Within LAK on r2SCAN geometries, GaSb:Zn (F-43m, N_Zn = 2.7×10²⁰ cm⁻³, 1.56% of Ga sites) (periodic array of neutral dopants, at the undoped r2SCAN+rVV10 lattice, no spin-orbit coupling) (remark: not checked against measurements) is found to have a folding-corrected band slope dE/dk at the Fermi surface relative to the undoped band's of 0.99, a spectral weight of the band crossing EF after unfolding of 97 %, a Zn-derived fraction of the band at the Fermi level EF of 0.9 % and a projection of the pristine host band onto the atom the dopant replaces, at the Fermi surface of 0.4 %.

GaN (P63mc) with P on 1.39% of the N sites (6.1×10²⁰ cm⁻³) (periodic array of neutral dopants, at the undoped r2SCAN lattice, no spin-orbit coupling) was studied in LAK on r2SCAN geometries (remark: not checked against measurements), where its doped-to-undoped conduction band velocity ratio at the filling level for one electron per dopant, corrected for supercell band folding equals 0.99, its spectral weight retained by the unfolded CB at the energy that one electron per dopant would fill it to equals 98 %, its proportion of conduction-band wavefunction weight on P sites at EF assuming one electron per dopant equals 0.5 % and its projected weight of the undoped conduction band on the atom to be replaced, at the level one electron per dopant would reach equals 0.9 %.

Within LAK on r2SCAN geometries, InSb:Si (F-43m, N_Si = 9.0×10²⁰ cm⁻³, 6.25% of Sb sites) (periodic array of neutral dopants, at the undoped r2SCAN+rVV10 lattice, no spin-orbit coupling) (remark: not checked against measurements) is found to have a folding-corrected band slope dE/dk at the Fermi surface relative to the undoped band's of 0.99, a spectral weight of the band crossing EF after unfolding of 98 %, a Si-derived fraction of the band at the Fermi level EF of 3.4 % and a projection of the pristine host band onto the atom the dopant replaces, at the Fermi surface of 4.9 %.

GaAlAs2 (space group P-4m2) with 12.5% of the Ga atoms replaced by Cd (1.4×10²¹ cm⁻³) (ordered alloy, periodic array of neutral dopants, at the undoped r2SCAN lattice, no spin-orbit coupling) was studied in HSE06 on r2SCAN geometries (remark: not checked against measurements), where its folding-corrected band slope dE/dk at the Fermi surface relative to the undoped band's equals 0.95, its spectral weight of the band crossing EF after unfolding equals 73 %, its Cd-derived fraction of the band at the Fermi level EF equals 6.2 % and its projection of the pristine host band onto the atom the dopant replaces, at the Fermi surface equals 1.9 %.

Ta-doped ZnO (P63mc, 6.25% of Zn sites substituted, 2.6×10²¹ cm⁻³) (periodic array of neutral dopants, at the undoped r2SCAN lattice, site symmetry 1, no spin-orbit coupling) was studied in LAK on r2SCAN geometries (remark: not checked against measurements; the host is distorted throughout the cell; another form is close in energy, and other methods may prefer it; its carriers are neither clearly free nor bound), where its doped-to-undoped conduction band velocity ratio at the filling level for one electron per dopant, corrected for supercell band folding equals 0.80, its spectral weight retained by the unfolded CB at the energy that one electron per dopant would fill it to equals 52 %, its proportion of conduction-band wavefunction weight on Ta sites at EF assuming one electron per dopant equals 18 % and its projected weight of the undoped conduction band on the atom to be replaced, at the level one electron per dopant would reach equals 2.7 %.

cubic SiC (3C, F-43m) doped with 7.6×10²⁰ cm⁻³ Zn (1.56% of the C sites) (periodic array of neutral dopants, at the undoped r2SCAN lattice, no spin-orbit coupling) was studied in LAK on r2SCAN geometries (remark: not checked against measurements), where its doped-to-pristine valence band velocity ratio with band folding removed, at the level reached by one hole per dopant equals 0.87, its retained unfolding weight (valence band, at the level for 1 hole per dopant) equals 83 %, its Zn character of the VB at the one-hole-per-dopant Fermi level equals 0.5 % and its replaced-atom fraction of the undoped host valence band at the level that one hole per dopant would reach equals 1.1 %.

InAs:Al (F-43m, N_Al = 2.8×10²⁰ cm⁻³, 1.56% of In sites) (periodic array of neutral dopants, at the undoped r2SCAN+rVV10 lattice, no spin-orbit coupling) was studied in LAK on r2SCAN geometries (remark: not checked against measurements), where its doped-to-undoped conduction band velocity ratio at the filling level for one electron per dopant, corrected for supercell band folding equals 1, its spectral weight retained by the unfolded CB at the energy that one electron per dopant would fill it to equals 100 %, its proportion of conduction-band wavefunction weight on Al sites at EF assuming one electron per dopant equals 0.6 % and its projected weight of the undoped conduction band on the atom to be replaced, at the level one electron per dopant would reach equals 0.9 %.

Within LAK on r2SCAN geometries, F-43m BAs with [Si_B] = 1.1×10²¹ cm⁻³ (3.12% of B sites) (periodic array of neutral dopants, at the undoped r2SCAN lattice, no spin-orbit coupling) (remark: not checked against measurements) is found to have a folding-corrected band slope dE/dk at the Fermi surface relative to the undoped band's of 0.98, a spectral weight of the band crossing EF after unfolding of 95 %, a Si-derived fraction of the band at the Fermi level EF of 5.1 % and a projection of the pristine host band onto the atom the dopant replaces, at the Fermi surface of 1.4 %.

GaP (F-43m) with Mg on 6.25% of the Ga sites (1.5×10²¹ cm⁻³) (periodic array of neutral dopants, at the undoped r2SCAN lattice, no spin-orbit coupling) was studied in LAK on r2SCAN geometries (remark: not checked against measurements), where its folding-corrected band slope dE/dk at the Fermi surface relative to the undoped band's equals 0.91, its spectral weight of the band crossing EF after unfolding equals 83 %, its Mg-derived fraction of the band at the Fermi level EF equals 1.3 % and its projection of the pristine host band onto the atom the dopant replaces, at the Fermi surface equals 1.7 %.

F-43m BAs with [Mg_B] = 1.1×10²¹ cm⁻³ (3.12% of B sites) (periodic array of neutral dopants, at the undoped r2SCAN lattice, no spin-orbit coupling) was studied in LAK on r2SCAN geometries (remark: not checked against measurements; the mass is rough, as the band is strongly mixed), where its folding-corrected band slope dE/dk at the Fermi surface relative to the undoped band's equals 0.86.

Within LAK on r2SCAN geometries, InP:Y (F-43m, N_Y = 6.1×10²⁰ cm⁻³, 3.12% of In sites) (periodic array of neutral dopants, at the undoped r2SCAN+rVV10 lattice, no spin-orbit coupling) (remark: not checked against measurements) is found to have a doped-to-undoped conduction band velocity ratio at the filling level for one electron per dopant, corrected for supercell band folding of 0.91, a spectral weight retained by the unfolded CB at the energy that one electron per dopant would fill it to of 87 %, a proportion of conduction-band wavefunction weight on Y sites at EF assuming one electron per dopant of 6.3 % and a projected weight of the undoped conduction band on the atom to be replaced, at the level one electron per dopant would reach of 1.9 %.

Cl-substituted 2H-WS2 (P63/mmc, 1.56% of S replaced, N_Cl = 5.7×10²⁰ cm⁻³) (bulk layered crystal, periodic array of neutral dopants, at the undoped r2SCAN+rVV10 lattice, site symmetry m, no spin-orbit coupling) was studied in LAK on r2SCAN+rVV10 geometries (remark: not checked against measurements; another form is close in energy, and other methods may prefer it), where its doped-to-undoped conduction band velocity ratio at the filling level for one electron per dopant, corrected for supercell band folding equals 0.91, its spectral weight retained by the unfolded CB at the energy that one electron per dopant would fill it to equals 92 %, its proportion of conduction-band wavefunction weight on Cl sites at EF assuming one electron per dopant equals 1.2 % and its projected weight of the undoped conduction band on the atom to be replaced, at the level one electron per dopant would reach equals 0.3 %.